Simulation summary

crystal & system & functional & remark & reverse activation energy relative to the separately adsorbed products [eV] \\
\hline
HCOOH* → CHOH* + O* step on the (10-15) facet of Ru precovered with 0.6 p-cymene per nm² & 1.69 nm² cell, cymene: p-cymene & optB88-vdW//rev-vdW-DF2 & the same calculation in rev-vdW-DF2 missed its lab check on clean surfaces' barriers; the barrier may be far too high, as the path may not begin at the reactant's lowest pose; the search may have missed a lower arrangement of the layer & 1.49 \\